formula, case, method, remark, lower limit of log10 of the uptake-rate ratio W(110)/Si3N4 at 350 °C, upper limit of log10 of the uptake rate on W(110) over that on Si3N4 at 350 °C
clean W(110) vs. a-Si3N4 bearing 4.3 NH2/nm² and 4.3 NH/nm², "initial uptake of Mo(CO)6 after the inhibitor iodoethane (100 Pa; a full layer wherever it stays), precursor partial pressure 10 Pa", transition-state theory on optB88-vdW//r²SCAN+rVV10 (no better than guessing on published processes), "r2SCAN+rVV10 missed its lab check on sticking probabilities; first steps on ideal surfaces, not a film's selectivity; one patch of a glass that a learned potential made; the limits are for a further step that takes 1 s or no time; the slab has a lower form; this approach missed its lab check on selectivity; uptake on W(110) is rough", -2.2, 0.5